DFT results

At the r2SCAN with HSE06 band edges level, Mg on Y's site in Y3InO6 (R-3) (remark: further charges may be stable) shows a zero phonon line (electron capture at charge 0) of 4.01 eV, a relaxation energy (electron capture at charge 0) of 1.08 eV, a mean phonon energy (electron capture at charge 0) of 48 meV, a lower bound on the Huang Rhys factor (electron capture at charge 0) of 22.4, a classical barrier to nonradiative capture (electron capture at charge 0) of 2.00 eV and an emission peak if radiative (electron capture at charge 0) of 2.93 eV.
According to hybrid DFT (HSE06), the (01-18) surface of PbSnTe2 (R3m) (ending in Pb over Te, from the bulk band edges) has an electron affinity of 3.53 eV.
According to r2SCAN+rVV10 with HSE06 band edges, the S_As defect in Ge2SiAs3 (C2/m) (4i Wyckoff site with reduced coordinates (0.34, 0, 0.33)) has a transition level above valence band (+1/0) of 1.06 eV and a transition level below conduction band (+1/0) of 0.04 eV.
According to hybrid DFT (HSE06), the CuRb2Br3(013) surface (Pnma) (Cu termination above Rb, from the bulk band edges) has an electron affinity of 1.46 eV.